Simulation summary

* bare (100) face of TiN, C atom (in C6H14N; bonded to H, N and 2 C; one of 2 alike) of the adsorbed product of the step SiH3* → SiH2* + H* (earlier: SiH3(NiPr2) dissociates at its bond to NiPr2), surface coverage 0.86 nm⁻²: r²SCAN ΔSCF on r²SCAN+rVV10 geometries (remark: not checked against measurements; the product may have lower forms) initial-state part of the C 1s shift (relative to C bonded to H, N and 2 C in gaseous SiH3(NiPr2), after adding the adsorbate-free surface's work function) -0.57 eV
* clean Ge(100)-p(2×2) with buckled dimers, C atom (bonded to H and 2 C) of intact adsorbed pyrrole, surface coverage 0.78 nm⁻²: r²SCAN ΔSCF on r²SCAN+rVV10 geometries (remark: not checked against measurements) initial-state part of the C 1s shift (relative to C bonded to H and 2 C in gaseous pyrrole) 1.80 eV
* bare Mo(110), C atom (in C10H24N3W; bonded to 3 H and C; one of 6 alike) of reacted W(NtBu)2(NMe2)2 (split into C10H24N3W (on Mo) and C2H6N (on Mo)), coverage 0.65 per nm²: r²SCAN ΔSCF on r²SCAN+rVV10 geometries (remark: not checked against measurements; other products may be lower) initial-state part of the C 1s shift (relative to C bonded to 3 H and C in gaseous W(NtBu)2(NMe2)2, after adding the adsorbate-free surface's work function) 1.79 eV